At the rVV10+U level, UV2O6 (space group P-31m) (remark: doubtful) shows a near-Fermi-level density of states (DOS, window half-width ≈ 0.4 eV) of 0.470 states/eV per atom and a spin polarization near the Fermi level of 95.05 %.

At the MS-B86bl level, Sb replacing Te (site 1 of 2) in Pt4S3Se3Te2 (space group P1) (site fraction 1/4) shows a near-Fermi-level density of states (DOS, window half-width ≈ 0.4 eV) of 0.310 states/eV per atom.

At the HSE06 hybrid DFT level, Nb11ReAl4 (space group Immm) (two dopants in close proximity) shows a near-Fermi-level density of states (DOS, window half-width ≈ 0.4 eV) of 0.868 states/eV per atom.

At the GGA-PBEsol level, La3Pd4Zn4 (space group C2/m) shows a near-Fermi-level density of states (DOS, window half-width ≈ 0.4 eV) of 0.547 states/eV per atom.

According to GGA-PBEsol, VIr2Se6 (space group C2/m) has a near-Fermi-level density of states (DOS, window half-width ≈ 0.4 eV) of 0.535 states/eV per atom.

According to DFT-LDA, Rh7In (space group Fm-3m) has a near-Fermi-level density of states (DOS, window half-width ≈ 0.4 eV) of 1.122 states/eV per atom.

At the optB88-vdW level, a neutral native O interstitial in Ti3VO8 (space group Immm) (36-atom supercell) shows a near-Fermi-level density of states (DOS, window half-width ≈ 0.4 eV) of 0.211 states/eV per atom, a spin polarization near the Fermi level of 24.66 %, a M_tot per cell of 0.981 μ_B and a highest spin moment of any atom of 0.711 μ_B.

At the r2SCAN+rVV10 level, a neutral C interstitial in Y8SbTe4Se3 (space group R-3m) (32-atom supercell) shows a near-Fermi-level density of states (DOS, window half-width ≈ 0.4 eV) of 0.359 states/eV per atom.

At the HSE06 hybrid DFT level, Zn replacing Nb (site 3 of 3) in BaNb7O9 (space group P4/mmm) (site fraction 1/14) shows a near-Fermi-level density of states (DOS, window half-width ≈ 0.4 eV) of 0.184 states/eV per atom.

According to HISS, GeTe (space group Fmmm) has a near-Fermi-level density of states (DOS, window half-width ≈ 0.4 eV) of 0.170 states/eV per atom.

At the rSCAN level, Al replacing Si in 1T-SiTe2 (11.1% Al doping) (remark: doubtful) shows a near-Fermi-level density of states (DOS, window half-width ≈ 0.4 eV) of 0.354 states/eV per atom.

At the optB86b-vdW level, β-Nb2C shows a near-Fermi-level density of states (DOS, window half-width ≈ 0.4 eV) of 0.493 states/eV per atom.

According to r2SCAN+SOC, HfNi4Si2 (space group P42/mnm) has a near-Fermi-level density of states (DOS, window half-width ≈ 0.4 eV) of 0.716 states/eV per atom.

At the HSE06 hybrid DFT level, CoPtB2 (space group C2/m) shows a near-Fermi-level density of states (DOS, window half-width ≈ 0.4 eV) of 0.243 states/eV per atom.

According to r2SCAN meta-GGA, W3Ir (space group Pm-3n) has a near-Fermi-level density of states (DOS, window half-width ≈ 0.4 eV) of 0.919 states/eV per atom, a G_H of 147.3 GPa, a Young's modulus E in the Hill approximation of 385.6 GPa, an elastic tensor component C11 of 652.7 GPa, an elastic tensor component C12 of 178.4 GPa and an elastic tensor component C44 of 106.0 GPa.

At the r2SCAN-L level, a neutral Ta vacancy (site 1 of 2) in Ta3WMo4 (space group P4/mmm) (32-atom supercell) shows a near-Fermi-level density of states (DOS, window half-width ≈ 0.4 eV) of 0.689 states/eV per atom.

According to HSE06+D3(BJ), Zr4S5SeTe2 (space group Pm) (remark: doubtful: the average over energy may be far from the value at the Fermi level itself, and can even change the other way) has a near-Fermi-level density of states (DOS, window half-width ≈ 0.4 eV) of 0.071 states/eV per atom.

At the r2SCAN meta-GGA level, Sb replacing Si (4-fold site) in La2AuCu4Si3 (space group C222) (site fraction 1/9) shows a near-Fermi-level density of states (DOS, window half-width ≈ 0.4 eV) of 0.399 states/eV per atom.

At the WC level, LaZnAl (space group C2/m) shows a near-Fermi-level density of states (DOS, window half-width ≈ 0.4 eV) of 0.603 states/eV per atom.

At the r2SCAN+SOC level, Sr2Au3Ga (space group Pmm2) shows a near-Fermi-level density of states (DOS, window half-width ≈ 0.4 eV) of 0.495 states/eV per atom.

According to GGA-PBEsol, Y replacing Lu in Ba2LuWO6 (space group Fm-3m) (site fraction 1/4) has a near-Fermi-level density of states (DOS, window half-width ≈ 0.4 eV) of 0.285 states/eV per atom.

At the DFT-LDA level, a neutral Sc antisite on the Se site (next to 4 Sc and 2 Y) in YScSe2 (space group P4/mmm) (32-atom supercell) shows a near-Fermi-level density of states (DOS, window half-width ≈ 0.4 eV) of 0.655 states/eV per atom.

According to MS1, Cl replacing S (site 1 of 3) in Ta4MoS3Se7 (space group Cm) (site fraction 1/9) (remark: doubtful: the cells may differ in a second way, such as a distortion that only some of them made, so their differences needn't come from the stated change) has a near-Fermi-level density of states (DOS, window half-width ≈ 0.4 eV) of 0.498 states/eV per atom.

According to rVV10, NbMo3S4Se4 (space group P-6m2) has a near-Fermi-level density of states (DOS, window half-width ≈ 0.4 eV) of 0.238 states/eV per atom, a G_H of 29.89 GPa, a Young's modulus E in the Hill approximation of 75.41 GPa, an elastic tensor component C11 of 169.6 GPa, an elastic tensor component C12 of 50.79 GPa and an elastic tensor component C13 of 13.66 GPa.

According to SCAN+rVV10, a neutral Rh vacancy (site 1 of 3) in La2Rh4AgAs3 (space group P-4m2) (30-atom supercell) has a near-Fermi-level density of states (DOS, window half-width ≈ 0.4 eV) of 0.497 states/eV per atom.

At the HSE06 hybrid DFT level, a neutral O vacancy (5-fold site) in Sr6NbO8 (space group Fm-3m) (30-atom supercell) (remark: doubtful: the run may have ended in a false, metastable or unconverged electronic or spin state) shows a near-Fermi-level density of states (DOS, window half-width ≈ 0.4 eV) of 0.385 states/eV per atom.

At the GGA-PBEsol level, Fe replacing Co (next to 12 Co) in RuRh2Co2 (space group P3m1) (25% Fe doping) shows a near-Fermi-level density of states (DOS, window half-width ≈ 0.4 eV) of 1.339 states/eV per atom, a spin polarization near the Fermi level of -6.99 %, a M_tot per cell of 7.057 μ_B and a highest spin moment of any atom of 2.514 μ_B.

According to HSE03, O replacing C in SrMo2Si2C (space group P4/mmm) (site fraction 1/4) has a near-Fermi-level density of states (DOS, window half-width ≈ 0.4 eV) of 0.372 states/eV per atom.

According to HSE12s, W replacing Ti in Ti4Co7Ge6 (space group Im-3m) (site fraction 1/8) (remark: doubtful: the cells may be in different spin or electronic states, so their differences needn't come from the stated change) has a near-Fermi-level density of states (DOS, window half-width ≈ 0.4 eV) of 0.224 states/eV per atom, a spin polarization near the Fermi level of 7.41 %, a M_tot per cell of 24.32 μ_B and a highest spin moment of any atom of 2.068 μ_B.

At the r2SCAN meta-GGA level, Mo5Ru8Co (space group Cm) shows a near-Fermi-level density of states (DOS, window half-width ≈ 0.4 eV) of 0.961 states/eV per atom.

According to HSE06 hybrid DFT, CrWB8 (space group Pmmm) has a near-Fermi-level density of states (DOS, window half-width ≈ 0.4 eV) of 0.084 states/eV per atom, a largest normal-mode wavenumber at the simulation cell's Brillouin-zone center of 1009 1/cm and a ΔH_mix relative to CrB4 (Pnnm) and WB4 (Pnnm) of 28.72 meV per atom.

According to HSEsol, BaTeSe (space group Imm2) has a near-Fermi-level density of states (DOS, window half-width ≈ 0.4 eV) of 0.142 states/eV per atom.